{"formula": "B2 TiTc(100) on top of cubic CdTe(100)", "xc": "r2SCAN+rVV10", "remark": "this method failed a lab check: work of separation", "work of separation per unit area [J m-2]": 2.51}
{"formula": "Si–a-TmO1.09N0.27 interface", "xc": "r2SCAN with hybrid band edges", "remark": "a learned potential made the glass; this method failed its lab check; 4f levels left out", "E_c(TmO1.09N0.27) - E_c(Si) [eV]": 1.299, "E_v(Si) - E_v(TmO1.09N0.27) [eV]": 1.587}
{"formula": "cubic ZrO2(111) on top of rhombohedral Sb2Te3(0001)", "xc": "r2SCAN+rVV10", "work of separation per unit area [J m-2]": 0.37, "shortest interatomic distance across the interface [Å]": 2.95, "interface dipole potential [eV]": 0.23}
{"formula": "film of Pd(001) on CoO-terminated PtCoO2(01−11) (delafossite type)", "xc": "r2SCAN+rVV10", "interface separation energy [J m-2]": 2.61, "effective work of adhesion min(W_sep, 2γ_metal) [J m-2]": 2.61, "contact angle (CA) [deg]": 76, "interfacial separation [Å]": 1.26}
{"formula": "P63/mmc Ti2InN(0001) on F-43m BAs(110)", "xc": "r2SCAN+rVV10 with HSE06 band edges", "remark": "this method failed a lab check: a barrier's change between two metals on one substrate", "electron barrier height [eV]": 1.12, "hole barrier height [eV]": 0.64}
{"formula": "bilayer with Sb2Te2Se on top of PtSe2", "xc": "HSE06 with r2SCAN's spin-orbit shift", "computed band gap E_g of PtSe2 [eV]": 1.741, "computed band gap E_g of Sb2Te2Se [eV]": 0.762}
{"formula": "K as an interstitial at the interface of SiO2 on Si(001), graded model", "case": "1.69×10¹⁴ per cm²", "xc": "HSE", "remark": "includes band bending; a lone dopant may differ; an idealized interface; this method failed its lab check", "dopant-induced potential step at the SiO2/Si interface (positive when SiO2 bands rise relative to Si) [eV]": -2.65}
{"formula": "P-3m1 TiS2(0001) on I4/mmm Bi2O2Te(112)", "xc": "r2SCAN+rVV10", "work of separation per unit area [J m-2]": 0.47, "shortest interatomic distance across the interface [Å]": 2.98, "interface dipole potential [eV]": 1.41}
{"formula": "bcc Mo(110) on top of tetragonal CuAl2(211)", "xc": "r2SCAN+rVV10", "work of separation per unit area [J m-2]": 3.86, "shortest interatomic distance across the interface [Å]": 2.45, "ΔΦ (Mo relative to CuAl2) [eV]": 0.44}
{"formula": "cubic MgAl2O4(110) on top of cubic GaAs(110)", "xc": "r2SCAN+rVV10", "work of separation per unit area [J m-2]": 1.12, "shortest interatomic distance across the interface [Å]": 1.94, "interface dipole potential [eV]": -1.21}
{"formula": "tetragonal CoSn2(101) on top of β-BaO2H2(001)", "xc": "r2SCAN+rVV10", "remark": "this method failed a lab check: work of separation", "work of separation per unit area [J m-2]": 0.60}
{"formula": "chalcopyrite CuBS2(110) on top of orthorhombic RuAs2(010)", "xc": "r2SCAN+rVV10", "work of separation per unit area [J m-2]": 0.58, "shortest interatomic distance across the interface [Å]": 2.13, "interface dipole potential [eV]": -0.39}
{"formula": "film of Fe(110) on ZrN(110) (rock salt type)", "xc": "r2SCAN+rVV10", "interface separation energy [J m-2]": 3.84, "effective work of adhesion min(W_sep, 2γ_metal) [J m-2]": 3.84, "contact angle (CA) [deg]": 69, "interfacial separation [Å]": 2.13}
{"formula": "Nb3Ga2 on GaAs(110)", "xc": "r²SCAN", "interfacial energy per unit area (γ_int) [J m-2]": 1.21}
{"formula": "Pb/SiGe(100) interface", "xc": "r2SCAN with HSE06 band edges", "electron barrier height [eV]": 0.87, "hole barrier height [eV]": 0.17}
{"formula": "VB/AlGaN2(000-1) interface", "xc": "r²SCAN", "interfacial energy per unit area (γ_int) [J m-2]": 2.21}
{"formula": "Sc2Sb/SiGe(100) interface", "xc": "r²SCAN", "interfacial energy per unit area (γ_int) [J m-2]": 0.04}
{"formula": "pyrite-type PdSb2(100) on top of cubic TiC(100)", "xc": "r2SCAN+rVV10", "work of separation per unit area [J m-2]": 0.99, "shortest interatomic distance across the interface [Å]": 2.25, "ΔΦ (PdSb2 relative to TiC) [eV]": 0.08}
{"formula": "Mo2C/Ge(100) interface", "xc": "r2SCAN with HSE06 band edges", "remark": "this method failed its lab check", "electron barrier height [eV]": 0.54, "hole barrier height [eV]": 0.12}
{"formula": "tetragonal PdSe(110) deposited on tetragonal MgH2(110)", "xc": "r2SCAN+rVV10 with HSE06 band edges", "E_v(PdSe) - E_v(MgH2) [eV]": 1.76, "E_c(PdSe) - E_c(MgH2) [eV]": -2.21}
{"formula": "tetragonal Sn(100) on top of cubic Cu3TaSe4(110)", "xc": "r2SCAN+rVV10", "shortest interatomic distance across the interface [Å]": 2.66, "interface dipole potential [eV]": -0.25}
{"formula": "Fm-3m ZrO2(111) on monolayer ZrS2", "xc": "r2SCAN+rVV10", "remark": "this method missed its lab check", "film material's bulk k-value (static, out-of-plane)": 37.8, "bulk high-frequency dielectric constant of the film material along the film normal": 5.33}
{"formula": "GaAs/ZnS0.125Se0.5Te0.375 on GaAs(110)", "xc": "HSE06+SOC", "E_v(GaAs) - E_v(ZnS0.125Se0.5Te0.375) [eV]": 0.345, "computed band gap E_g of GaAs [eV]": 1.304, "computed band gap E_g of ZnS0.125Se0.5Te0.375 [eV]": 1.980}
{"formula": "SnSe on In2Se3-oct", "xc": "r2SCAN+rVV10 with HSE06 band edges", "remark": "unreliable, as it has next to no gap", "E_c(SnSe) - E_c(In2Se3-oct) [eV]": 1.545}
{"formula": "Rh(111) on CaTiO3(001) (orthorhombic perovskite structure)", "xc": "r2SCAN+rVV10", "remark": "this method failed a lab check: a work of adhesion's change between two substrates", "interface separation energy [J m-2]": 1.24, "effective work of adhesion min(W_sep, 2γ_metal) [J m-2]": 1.24, "contact angle (CA) [deg]": 122}
{"formula": "P63/mcm Ti5Si3(10-11) on R3c Ag3AsSe3(11-20)", "xc": "r2SCAN+rVV10", "remark": "this method failed a lab check: work of separation", "work of separation per unit area [J m-2]": 2.93}
{"formula": "Ti5Si3/Ge(100) interface", "xc": "r²SCAN", "interfacial energy per unit area (γ_int) [J m-2]": 0.83}
{"formula": "cubic LaPb3(100)/trirutile Bi2MgO6(100)", "xc": "r2SCAN+rVV10 with HSE06 band edges", "remark": "this method failed a lab check: a barrier's change between two metals on one substrate", "electron barrier height [eV]": -1.10, "hole barrier height [eV]": 2.16}
{"formula": "GaGeTe on ZrNCl", "xc": "r2SCAN+rVV10", "E_bind [meV Å⁻²]": 12.12, "interlayer spacing [Å]": 3.628, "interface dipole energy [eV]": 0.06}
{"formula": "AlxGa1−xP (x = 0.5)/GaAs1−xPx (x = 0.9375) heterostructure grown on Al0.5Ga0.5P(001)", "xc": "HSE06+SOC", "E_c(GaAs0.0625P0.9375) - E_c(Al0.5Ga0.5P) [eV]": 0.300, "E_v(Al0.5Ga0.5P) - E_v(GaAs0.0625P0.9375) [eV]": -0.352, "computed band gap E_g of Al0.5Ga0.5P [eV]": 2.233, "computed band gap E_g of GaAs0.0625P0.9375 [eV]": 2.181}
{"formula": "BaGe6/ZnO(000-1) interface", "xc": "r²SCAN", "interfacial energy per unit area (γ_int) [J m-2]": -0.99}
{"formula": "TaN(10-11) (P-62m) on top of tetragonal BaSe3(001)", "xc": "r2SCAN+rVV10", "shortest interatomic distance across the interface [Å]": 2.40, "interface dipole potential [eV]": -1.19}